{"compound": "Co₃Tl₂O₈", "space_group": "#12", "method": "OFR2", "magnetic moment per atom [μ_B/atom]": 0.07}
{"compound": "CoPt₃", "space_group": "#139", "system": "(100) facet, slab thickness = 3.8 Å", "method": "PBEsol", "magnetic moment per atom [μ_B/atom]": 0.81}